Simulation summary

compound, system, functional, remark, XPS chemical shift ΔE_b of the O 1s level relative to its mean in the defect-free film [eV]
"a-InGaZnO4 (low density, 5.24 g/cc)", "O atom (neighbours Ga at 1.83 Å (which has 4 O), Ga at 1.89 Å (4 O), Zn at 1.94 Å (4 O)), sample 4, generated by quenching, no defect introduced", r²SCAN ΔSCF, not checked against measurements; a learned potential made the glass, 0.08